With transition-state theory on r2SCAN+rVV10, we obtain for the reaction MoOCl4 → MoOCl3* + Cl* at a full inhibitor layer of acetic acid (bound by AcOH → C2H3O* + O* + ½ H2; 3.9 per nm²) on bare Mo(110) surface (cell footprint 1.54 nm², gas pressure set to 10 Pa) (remark: not checked against measurements; from a constrained structure, not a true saddle; other bonds change too; with estimated vibrations) a lg(r_net / s⁻¹) per site, competing pathways excluded, T = 250 °C of 4.2, a lg(r_net / s⁻¹) per site, competing pathways excluded, T = 400 °C of 4.1 and a lg(r_net / s⁻¹) per site, competing pathways excluded, T = 550 °C of 4.1.
Calculations on the reaction O-H* + Ta(NMe2)5 → O-Ta(NMe2)4* + HNMe2 (Ta(NMe2)5 = pentakis(dimethylamido)tantalum) at a full inhibitor layer of (dimethylamino)trimethylsilane (bound by SiMe3(NMe2) + H* → SiC3H9* + C2H7N; 2.8 per nm²), less one molecule per cell, on a-SiO2 slab with 4.1 surface OH per nm² (cell footprint 1.45 nm², gas pressure set to 10 Pa) with transition-state theory on rev-vdW-DF2//r2SCAN+rVV10 (remark: not checked against measurements; one patch of a glass that a learned potential made; the slab has a lower form; with estimated vibrations) yield a lg(r_net / s⁻¹) per site, competing pathways excluded, T = 150 °C of -7.4, a lg(r_net / s⁻¹) per site, competing pathways excluded, T = 250 °C of -6.9 and a lg(r_net / s⁻¹) per site, competing pathways excluded, T = 350 °C of -6.5.
Calculations on the reaction RuO4 → RuO4* (between the inhibitors) at a full inhibitor layer of butylphosphonic acid (bound by BuPO3H2 → PC4H10O3* + ½ H2; 5.7 per nm²), less one molecule per cell, on bare Ru(0001) surface (cell footprint 1.57 nm², gas pressure set to 10 Pa) with transition-state theory on r2SCAN+rVV10 (remark: not checked against measurements; from a constrained structure, not a true saddle; other bonds change too; the adsorbed precursor is ionized, so this holds only at about one per cell; the reference layer relaxed to a lower form; the top may be a constrained point on the way into the layer; with estimated vibrations) yield a lg(r_net / s⁻¹) per site, competing pathways excluded, T = 150 °C of 4.3, a lg(r_net / s⁻¹) per site, competing pathways excluded, T = 250 °C of 4.3 and a lg(r_net / s⁻¹) per site, competing pathways excluded, T = 350 °C of 4.2.
Calculations on the reaction PhSH → SPh* + H* (by S-H scission; PhSH = benzenethiol) on bare W(110) surface (cell footprint 1.13 nm², gas pressure set to 10 Pa) with transition-state theory on optB88-vdW//r2SCAN+rVV10 (remark: r2SCAN+rVV10 missed its lab check on sticking probabilities; an upper limit; no saddle was found) yield a lg(r_net / s⁻¹) per site, competing pathways excluded, T = 150 °C of 4.4, a lg(r_net / s⁻¹) per site, competing pathways excluded, T = 250 °C of 4.3, a lg(r_net / s⁻¹) per site, competing pathways excluded, T = 350 °C of 4.3 and a lg(r_net / s⁻¹) per site, competing pathways excluded, T = 450 °C of 4.3.
With transition-state theory on optB88-vdW//r2SCAN+rVV10, we obtain for the reaction [C5H7O2]* + Hf(NMe2)4 → NMe2* + [C5H7O2]Hf(NMe2)3* (Hf(NMe2)4 = tetrakis(dimethylamido)hafnium) at a full inhibitor layer of acetylacetone (enol) (bound by Hacac → C5H7O2* + H*; 2.6 per nm²) on clean TiSi2(001) with the C54 structure (cell footprint 1.57 nm², gas pressure set to 10 Pa) (remark: not checked against measurements; from a constrained structure, not a true saddle; other bonds change too; the product can fall back, so it assumes a further step that takes 1 s; the slab has a lower form; with estimated vibrations) a lg(r_net / s⁻¹) per site, competing pathways excluded, T = 150 °C of -21.7, a lg(r_net / s⁻¹) per site, competing pathways excluded, T = 250 °C of -20.1 and a lg(r_net / s⁻¹) per site, competing pathways excluded, T = 350 °C of -19.9.
Calculations on the reaction O-[C6H11]* + HfCp(NMe2)3 → O-Hf(C5H5)(NMe2)2* + [C6H11]NMe2 (HfCp(NMe2)3 = (cyclopentadienyl)tris(dimethylamido)hafnium) at a full inhibitor layer of 3-hexyne (bound by hexyne + H* → C6H11*; 2.5 per nm²) on amorphous HfO2 with 6.7 OH per nm² (1.19 nm² cell, gas at 10 Pa) with transition-state theory on ωB97M-V//r2SCAN+rVV10 (remark: not checked against measurements; a higher saddle may lie on the way; an unconfirmed saddle; one patch of a glass that a learned potential made; the separated products may be too high; with estimated vibrations) yield a lg(r_net / s⁻¹) per site, competing pathways excluded, T = 150 °C of -23.3, a lg(r_net / s⁻¹) per site, competing pathways excluded, T = 250 °C of -20.2 and a lg(r_net / s⁻¹) per site, competing pathways excluded, T = 350 °C of -18.1.
With transition-state theory on r2SCAN+rVV10, we obtain for the reaction [C2H3O2]* + HfCp2Cl2 → Cl* + [C2H3O2]Hf(C5H5)2Cl* (HfCp2Cl2 = dichlorobis(cyclopentadienyl)hafnium) at a full inhibitor layer of acetic acid (bound by AcOH → C2H3O2* + ½ H2; 6.7 per nm²), less one molecule per cell, on bare Cu(111) (1.48 nm² cell, gas at 10 Pa) (remark: not checked against measurements; with estimated vibrations) a lg(r_net / s⁻¹) per site, competing pathways excluded, T = 150 °C of -7.3, a lg(r_net / s⁻¹) per site, competing pathways excluded, T = 250 °C of -6.2 and a lg(r_net / s⁻¹) per site, competing pathways excluded, T = 350 °C of -5.4.
With transition-state theory on r2SCAN+rVV10, we obtain for the reaction [C4H10N]* + Ru(tmm)(CO)3 → [C4H10N]Ru(tmm)(CO)2* + CO (Ru(tmm)(CO)3 = tricarbonyl(trimethylenemethane)ruthenium) at a full inhibitor layer of butylamine (bound by BuNH2 → C4H10N* + ½ H2; 5.6 per nm²), less one molecule per cell, on bare TiN(100) (1.78 nm² cell, gas at 10 Pa) (remark: not checked against measurements; a higher saddle may lie on the way; a spectator ligand has slipped on or left its metal; an unconfirmed saddle; its electronic state is in doubt; the separated products may be too high; with estimated vibrations) a lg(r_net / s⁻¹) per site, competing pathways excluded, T = 150 °C of -22.0, a lg(r_net / s⁻¹) per site, competing pathways excluded, T = 250 °C of -18.4 and a lg(r_net / s⁻¹) per site, competing pathways excluded, T = 350 °C of -15.8.
Calculations on the reaction Ru(tmm)(CO)3 → Ru(tmm)(CO)2* + CO (Ru(tmm)(CO)3 = tricarbonyl(trimethylenemethane)ruthenium) at a full inhibitor layer of (dimethylamino)trimethylsilane (bound by SiMe3(NMe2) + H* → SiC3H9* + C2H7N; 2.8 per nm²), less one molecule per cell, on Cu2O(100) with 5.6 bridging OH per 100 Å² (model for the native oxide on copper) (cell footprint 1.43 nm², gas pressure set to 10 Pa) with transition-state theory on HSE06-D3(BJ)//r2SCAN+rVV10 (remark: not checked against measurements; with estimated vibrations) yield a lg(r_net / s⁻¹) per site, competing pathways excluded, T = 150 °C of -20.0, a lg(r_net / s⁻¹) per site, competing pathways excluded, T = 250 °C of -16.5 and a lg(r_net / s⁻¹) per site, competing pathways excluded, T = 350 °C of -14.1.
Calculations on the reaction WF5* + H2 → WHF4* + HF on amorphous Al2O3 at 7.2 OH per nm² with surface O-WF5* formed via O-H* + WF6 → O-WF5* + HF (cell footprint 1.11 nm², gas pressure set to 10 Pa) with transition-state theory on HSE06-D3(BJ)//r2SCAN+rVV10 (remark: not checked against measurements; one patch of a glass that a learned potential made; the precursor's own reaction is doubtful; the slab has a lower form) yield a lg(r_net / s⁻¹) per site, competing pathways excluded, T = 150 °C of -17.3, a lg(r_net / s⁻¹) per site, competing pathways excluded, T = 250 °C of -13.6, a lg(r_net / s⁻¹) per site, competing pathways excluded, T = 350 °C of -11.1 and a lg(r_net / s⁻¹) per site, competing pathways excluded, T = 450 °C of -9.2.
Calculations on the reaction O-H* + MoCl5 → O-MoCl4* + HCl at a full inhibitor layer of aniline (bound by aniline + OH* → C6H6N* + H2O; 2.7 per nm²), less one molecule per cell, on native oxide of molybdenum, modeled as amorphous MoO3 with 4.1 OH per nm² (cell footprint 1.46 nm², gas pressure set to 10 Pa) with transition-state theory on HSE06-D3(BJ)//r2SCAN+rVV10 (remark: not checked against measurements; from a constrained structure, not a true saddle; one patch of a glass that a learned potential made; the constraint may raise the top; the separated products may be too high; with estimated vibrations) yield a lg(r_net / s⁻¹) per site, competing pathways excluded, T = 250 °C of 4.0, a lg(r_net / s⁻¹) per site, competing pathways excluded, T = 400 °C of 4.1 and a lg(r_net / s⁻¹) per site, competing pathways excluded, T = 550 °C of 4.0.
Calculations on the reaction HfCl4 → HfCl3* + Cl* at a full inhibitor layer of aniline (bound by aniline + OH* → C6H6N* + H2O; 3.8 per nm²) on amorphous-like RuO2 layer on Ru(0001) with 3.8 surface OH per nm² (modelling Ru's native oxide) (cell footprint 1.57 nm², gas pressure set to 10 Pa) with transition-state theory on rev-vdW-DF2//r2SCAN+rVV10 (remark: not checked against measurements; from a constrained structure, not a true saddle; its electronic state is in doubt; one patch of a glass that a learned potential made; other bonds change too; the product can fall back, so it assumes a further step that takes 1 s; the top may be a constrained point on the way into the layer; with estimated vibrations) yield a lg(r_net / s⁻¹) per site, competing pathways excluded, T = 150 °C of -14.4, a lg(r_net / s⁻¹) per site, competing pathways excluded, T = 250 °C of -12.3 and a lg(r_net / s⁻¹) per site, competing pathways excluded, T = 350 °C of -12.4.
Calculations on the reaction [C4H10O3Si]H* + MoO2Cl2 → [C4H10O3Si]MoO2Cl* + HCl at a full inhibitor layer of butyltrihydroxysilane (bound by Si(nBu)(OH)3 + NH2* → SiC4H11O3* + NH3; 3.4 per nm²), less one molecule per cell, on amorphous Si3N4 with surface densities of 4.3 NH2 and 4.3 NH per nm² (cell footprint 1.16 nm², gas pressure set to 10 Pa) with transition-state theory on HSE06-D3(BJ)//r2SCAN+rVV10 (remark: not checked against measurements; its edge-sharing tetrahedra may be unusually reactive; one patch of a glass that a learned potential made; the reference layer relaxed to a lower form; the slab has a lower form; with estimated vibrations) yield a lg(r_net / s⁻¹) per site, competing pathways excluded, T = 250 °C of 1.1, a lg(r_net / s⁻¹) per site, competing pathways excluded, T = 400 °C of 0.7 and a lg(r_net / s⁻¹) per site, competing pathways excluded, T = 550 °C of 0.4.